DFT results

1. CuMnGeS4 in Imma, No. 74: DFT-r2SCAN NN Cu–S separation 2.25 Å, NN Mn–S separation 2.39 Å, NN Ge–S separation 2.41 Å
2. Cs3Ga2F9 in P6_3/mmc, No. 194, at 300 K: DFT-r2SCAN lattice thermal conductivity 0.91 W m-1 K-1, kL (no isotope scattering) 0.91 W m-1 K-1, phonon thermal conductivity κph in grains of size 100 nm 0.82 W m-1 K-1, lattice thermal diffusivity 0.46 mm²/s, constant-volume volumetric heat capacity ρc_v 2.00 MJ/(m³ K), anharmonic linewidth/frequency (heat-capacity-weighted, %) 7.6